DFT results

## BaTiO₃ (barium metatitanate) (C2/m)
HISS results
calculated minimum direct energy gap: 6.240 eV
observed: BaTiO3 (tetragonal, P4mm): smallest direct gap 3.05 eV (single crystal, 298 K, from k^2 extrapolation, optical absorption edge)

## InAlSbAs (P3m1), (11-20) surface, 17.3 Å film
HSE06 results
calculated minimum direct energy gap: 1.185 eV

## HBiSe₂O₆ (Cmc2₁), sheet, 2-layer-thick film
rVV10 results
calculated minimum direct energy gap: 2.949 eV

## Mo3S2SeTe3 (Cm), sheet, 2 layers
HSE06 results
calculated minimum direct energy gap: 1.235 eV

## (11-20) AgAuAl₂O₄ surface (P-6m2), 7.2 Å thick film
HSE12s results
calculated minimum direct energy gap: 1.663 eV

## SnZnS2 (P63mc)
HSE06 results
calculated minimum direct energy gap: 2.212 eV

## (101) Rb₂NiBr₄Cl₂ surface (I4/mmm), 11.6 Å thick film
PBEsol results
remark: doubtful: the gap is so narrow that the bands may be crossed or inverted
calculated minimum direct energy gap: 0.152 eV

## BaCuSF (barium copper sulfide fluoride), (100) film, around 8 angstroms thick, outermost fluorine swapped out for bromine
HSE06 results
calculated minimum direct energy gap: 2.770 eV